When interstitial H in Ga2TeSe2 (I41md) (in the growth that favours it most) is calculated with r2SCAN+rVV10 with HSE06 band edges, the formation energy with Fermi level at valence band top (charge +1) is 0.49 eV and the formation energy with Fermi level at valence band top (charge -1) is 3.47 eV.
When germanium-vacancy-assisted migration of germanium-site lanthanum in rutile GeO<sub>2</sub> (5- charge state) is calculated with RPA+ on HSE06's orbitals (remark: this method missed its lab check), the migration barrier (along [0 0 1]) is 2.70 eV.
When a (0001)-oriented surface of Ti<sub>4</sub>SiN<sub>3</sub> (P6<sub>3</sub>/mmc) (top layer Ti, then N and, on the other side, top layer Si, then Ti) is calculated with r²SCAN, the mean surface energy is 2.87 J/m² and the mean tensile surface stress averaged over directions is 2.2 N/m.
When the (103) surface of Ba2Ag2NiO2Se2 (I4/mmm) (ending in half a plane of OSe2 over BaAg) is calculated with r²SCAN, the outer atoms move out from slab middle (O) is -0.51 Å.